We ran r2SCAN on HSE06 geometries on F on O's site next to Zr on Al's site in α-Al2O3 [R-3c] (charge -1, spin 1/2, about C1 symmetry, nucleus: O with 4 Al at 1.88 to 1.98 Å, 3.3 Å from the atom with the most spin) and found that its ¹⁷O nuclear quadrupole coupling e²Qq/h is 2.21 MHz and its local spin population from Voronoi analysis is 0.060 electrons.
We ran DD-PBE0 on HSE06 geometries on the aluminum–hydrogen complex (Al_Hf–Hᵢ) in ferroelectric orthorhombic hafnium dioxide (charge -1, spin 1/2, about C1 symmetry, nucleus: O with 4 Hf at 2.10 to 2.27 Å, 2.27 Å from the atom with the most spin) (remark: this charge is never the stable one; the electron may be partly the host's own; the sign means little, as η is near 1) and found that its ¹⁷O nuclear quadrupole coupling e²Qq/h is 1.09 MHz.